crystal & case & method & remark & result \\
\hline
amorphous Al2O3 with 7.2 OH per nm² & reaction Mo(CO)6 → Mo(CO)5* + CO at a full inhibitor layer of butanoic acid (bound by nPrCOOH + OH* → C4H7O2* + H2O; 4.5 per nm²), 1.11 nm² cell, gas at 10 Pa & transition-state theory on rev-vdW-DF2//r²SCAN+rVV10 & not checked against measurements; a surface atom is drawn up, over an unknown barrier; from a constrained structure, not a true saddle; one patch of a glass that a learned potential made; the final products' energy is unknown; the slab has a lower form; with estimated vibrations & log10 of the site-normalized net reaction rate in s⁻¹ at 150 °C, with competing channels neglected -58.6; log10 of the site-normalized net reaction rate in s⁻¹ at 250 °C, with competing channels neglected -47.5; log10 of the site-normalized net reaction rate in s⁻¹ at 350 °C, with competing channels neglected -39.9 \\
bare Ru(0001) & reaction HfCl4 → HfCl3* + Cl* at a full inhibitor layer of (dimethylamino)trimethylsilane (bound by SiMe3(NMe2) → SiC5H14N* + ½ H2; 1.9 per nm²), less one molecule per cell,, 1.57 nm² cell, gas at 10 Pa & transition-state theory on optB88-vdW//r²SCAN+rVV10 & not checked against measurements; the product can fall back, so it assumes a further step that takes 1 s; with estimated vibrations & log10 of the site-normalized net reaction rate in s⁻¹ at 150 °C, with competing channels neglected -3.5; log10 of the site-normalized net reaction rate in s⁻¹ at 250 °C, with competing channels neglected -2.7; log10 of the site-normalized net reaction rate in s⁻¹ at 350 °C, with competing channels neglected -2.2 \\
amorphous Ta2O5 with 4.7 OH per nm² & reaction O-H* + Mo(C6H6)2 → O-Mo(C6H6)(C6H6·H)*, 1.27 nm² cell, gas at 10 Pa & transition-state theory on rev-vdW-DF2//r²SCAN+rVV10 & this method missed its lab check on sticking probabilities; a lower path may exist; a structure isn't fully relaxed; one patch of a glass that a learned potential made; the product can fall back, so it assumes a further step that takes 1 s; the slab has a lower form & log10 of the site-normalized net reaction rate in s⁻¹ at 150 °C, with competing channels neglected -3.9; log10 of the site-normalized net reaction rate in s⁻¹ at 250 °C, with competing channels neglected -5.4; log10 of the site-normalized net reaction rate in s⁻¹ at 350 °C, with competing channels neglected -6.8; log10 of the site-normalized net reaction rate in s⁻¹ at 450 °C, with competing channels neglected -7.7 \\
amorphous HfO₂ with 6.7 OH/nm² & reaction O-H* + HfCp(NMe2)3 → O-Hf(C5H5)(NMe2)2* + HNMe2 (HfCp(NMe2)3 = (cyclopentadienyl)tris(dimethylamido)hafnium) at a full inhibitor layer of 3-hexyne (bound by hexyne + H* → C6H11*; 2.5 per nm²), less one molecule per cell,, supercell area 1.19 nm², p_gas = 10 Pa & transition-state theory on rev-vdW-DF2//r²SCAN+rVV10 & not checked against measurements; a spectator ligand has slipped on or left its metal; includes a rearrangement of the surface; one patch of a glass that a learned potential made; with estimated vibrations & log10 of the site-normalized net reaction rate in s⁻¹ at 150 °C, with competing channels neglected -2.1; log10 of the site-normalized net reaction rate in s⁻¹ at 250 °C, with competing channels neglected -3.0; log10 of the site-normalized net reaction rate in s⁻¹ at 350 °C, with competing channels neglected -3.7 \\
AlN(0001), with NH2 on three in four of the top Al atoms and NH3 on the rest & reaction RuCpEt(CO)2 → Ru(C5H5)Et(CO)* + CO (RuCpEt(CO)2 = dicarbonyl(cyclopentadienyl)(ethyl)ruthenium), 1.00 nm² cell, gas at 10 Pa & transition-state theory on r²SCAN+rVV10 & this method missed its lab check on sticking probabilities; a lower path may exist; the polar slab has an unscreened field & log10 of the site-normalized net reaction rate in s⁻¹ at 150 °C, with competing channels neglected -19.4; log10 of the site-normalized net reaction rate in s⁻¹ at 250 °C, with competing channels neglected -15.7; log10 of the site-normalized net reaction rate in s⁻¹ at 350 °C, with competing channels neglected -13.1; log10 of the site-normalized net reaction rate in s⁻¹ at 450 °C, with competing channels neglected -11.3 \\
a-Si₃N₄ with an areal density of 4.3 per nm² for NH₂ and 4.3 per nm² for NH & reaction [C5H8O2]H* + RuO4 → [C5H8O2]ORuO2(OH)* at a full inhibitor layer of pivalic acid (bound by tBuCOOH + NH2* → C5H9O2* + NH3; 3.4 per nm²), supercell area 1.16 nm², p_gas = 10 Pa & transition-state theory on optB88-vdW//r²SCAN+rVV10 & not checked against measurements; an unconfirmed saddle; its edge-sharing tetrahedra may be unusually reactive; its electronic state is in doubt; one patch of a glass that a learned potential made; the slab has a lower form; with estimated vibrations & log10 of the site-normalized net reaction rate in s⁻¹ at 150 °C, with competing channels neglected -9.5; log10 of the site-normalized net reaction rate in s⁻¹ at 250 °C, with competing channels neglected -7.5; log10 of the site-normalized net reaction rate in s⁻¹ at 350 °C, with competing channels neglected -6.2 \\
amorphous SiO₂ with 4.1 OH/nm² & reaction O-[C3H9Si]* + InCp → O-In* + [C3H9Si]C5H5 (InCp = (cyclopentadienyl)indium) at a full inhibitor layer of (dimethylamino)trimethylsilane (bound by SiMe3(NMe2) + H* → SiC3H9* + C2H7N; 2.8 per nm²), less one molecule per cell,, supercell area 1.45 nm², p_gas = 10 Pa & transition-state theory on rev-vdW-DF2//r²SCAN+rVV10 & not checked against measurements; one patch of a glass that a learned potential made; the slab has a lower form; with estimated vibrations & log10 of the site-normalized net reaction rate in s⁻¹ at 150 °C, with competing channels neglected -23.9; log10 of the site-normalized net reaction rate in s⁻¹ at 250 °C, with competing channels neglected -19.2; log10 of the site-normalized net reaction rate in s⁻¹ at 350 °C, with competing channels neglected -16.0 \\
bare (110) face of tungsten & reaction ZrCp(NMe2)3 → C11H22N3Zr* + H* (by C-H scission; ZrCp(NMe2)3 = (cyclopentadienyl)tris(dimethylamido)zirconium) at a full inhibitor layer of aniline (bound by aniline → C6H6N* + ½ H2; 2.0 per nm²), less one molecule per cell,, supercell area 1.48 nm², p_gas = 10 Pa & transition-state theory on optB88-vdW//r²SCAN+rVV10 & not checked against measurements; assumes that the H is carried off; with estimated vibrations & log10 of the site-normalized net reaction rate in s⁻¹ at 150 °C, with competing channels neglected 4.2; log10 of the site-normalized net reaction rate in s⁻¹ at 250 °C, with competing channels neglected 3.5; log10 of the site-normalized net reaction rate in s⁻¹ at 350 °C, with competing channels neglected 2.0 \\
bare Mo(110) & reaction [C4H9S]* + MoCl5 → Cl* + [C4H9S]MoCl4* at a full inhibitor layer of butanethiol (bound by BuSH → C4H9S* + ½ H2; 5.9 per nm²), less one molecule per cell,, 1.54 nm² cell, gas at 10 Pa & transition-state theory on optB88-vdW//r²SCAN+rVV10 & not checked against measurements; from a constrained structure, not a true saddle; other bonds change too; the adsorbed precursor is ionized, so this holds only at about one per cell; the separated products may be too high; the top may be a constrained point on the way into the layer; with estimated vibrations & log10 of the site-normalized net reaction rate in s⁻¹ at 250 °C, with competing channels neglected 4.1; log10 of the site-normalized net reaction rate in s⁻¹ at 400 °C, with competing channels neglected 4.1; log10 of the site-normalized net reaction rate in s⁻¹ at 550 °C, with competing channels neglected 4.0 \\
Cl-passivated Si(100)-2×1 with each dimer atom bonded to one Cl & reaction Cl* + B2H6 → H* + B2H5Cl, supercell area 1.18 nm², p_gas = 10 Pa & transition-state theory on rev-vdW-DF2//r²SCAN+rVV10 & this method missed its lab check on sticking probabilities & log10 of the site-normalized net reaction rate in s⁻¹ at 150 °C, with competing channels neglected -17.8; log10 of the site-normalized net reaction rate in s⁻¹ at 250 °C, with competing channels neglected -14.2; log10 of the site-normalized net reaction rate in s⁻¹ at 350 °C, with competing channels neglected -11.7; log10 of the site-normalized net reaction rate in s⁻¹ at 450 °C, with competing channels neglected -9.8 \\
bare C54-phase TiSi₂(001) & reaction Mo(NMe2)4 → Mo(NMe2)3* + NMe2* (Mo(NMe2)4 = tetrakis(dimethylamido)molybdenum), supercell area 1.57 nm², p_gas = 10 Pa & transition-state theory on r²SCAN+rVV10 & this method missed its lab check on sticking probabilities; a structure isn't fully relaxed; other bonds change too; the product can fall back, so it assumes a further step that takes 1 s; the slab has a lower form; with estimated vibrations & log10 of the site-normalized net reaction rate in s⁻¹ at 150 °C, with competing channels neglected -5.2; log10 of the site-normalized net reaction rate in s⁻¹ at 250 °C, with competing channels neglected -4.5; log10 of the site-normalized net reaction rate in s⁻¹ at 350 °C, with competing channels neglected -3.9; log10 of the site-normalized net reaction rate in s⁻¹ at 450 °C, with competing channels neglected -3.5 \\
amorphous TiO2 with 4.1 OH per nm² & reaction [C6H6N]* + Ru(tmm)(CO)3 → [C6H6N]Ru(tmm)(CO)2* + CO (Ru(tmm)(CO)3 = tricarbonyl(trimethylenemethane)ruthenium) at a full inhibitor layer of aniline (bound by aniline + OH* → C6H6N* + H2O; 2.7 per nm²), 1.46 nm² cell, gas at 10 Pa & transition-state theory on rev-vdW-DF2//r²SCAN+rVV10 & not checked against measurements; an unconfirmed saddle; one patch of a glass that a learned potential made; the separated products may be too high; with estimated vibrations & log10 of the site-normalized net reaction rate in s⁻¹ at 150 °C, with competing channels neglected -15.3; log10 of the site-normalized net reaction rate in s⁻¹ at 250 °C, with competing channels neglected -12.6; log10 of the site-normalized net reaction rate in s⁻¹ at 350 °C, with competing channels neglected -10.7 \\
H/O/TiN(111) with a full O layer on the next-layer N sites and an H:O ratio of 1:3, H sitting on O & reaction pyridine → C5H4N* + H* (by C-H scission), supercell area 0.93 nm², p_gas = 10 Pa & transition-state theory on rev-vdW-DF2//r²SCAN+rVV10 & this method missed its lab check on sticking probabilities; from a constrained structure, not a true saddle; with estimated vibrations & log10 of the site-normalized net reaction rate in s⁻¹ at 150 °C, with competing channels neglected -34.5; log10 of the site-normalized net reaction rate in s⁻¹ at 250 °C, with competing channels neglected -27.9; log10 of the site-normalized net reaction rate in s⁻¹ at 350 °C, with competing channels neglected -23.4; log10 of the site-normalized net reaction rate in s⁻¹ at 450 °C, with competing channels neglected -20.5 \\